DFT results

As3Mo4 in No. 12 by r2SCAN => crystallographic density Dx 9.09 g/cc, decomposition energy ΔEd (compound minus competing phases) 144 meV per atom, E_coh 4.61 eV per atom, density of states at the Fermi level 0.45 per eV per atom
Ag2S in Cmcm by r2SCAN => crystallographic density Dx 6.73 g/cc, decomposition energy ΔEd (compound minus competing phases) -46 meV per atom, E_coh 3.02 eV per atom [expt.: Ag2S (P21/c): cohesive energy 3.03 eV per atom (heats of formation); Ag2S (β, acanthite, P21/c): density 7.326 g/cm³]